First-principles data

An In atom (bonded to 6 O; 3.34 Å from the defect) at an O vacancy (charge 0; the missing O was bonded to 2 Ga and 1 Zn; nearest metals Zn at 1.5 Å, Ga at 1.5 Å, Ga at 2.6 Å, In at 3.3 Å and In at 3.8 Å) in low-density non-crystalline InGaZnO$_4$ (mass density 5.24 g/cm³) was studied in LAK on r2SCAN geometries (remark: such values missed their lab check, which had only other elements; a learned potential made the glass; includes a lasting rearrangement of the glass), where its ¹¹⁵In C_Q equals -316 MHz.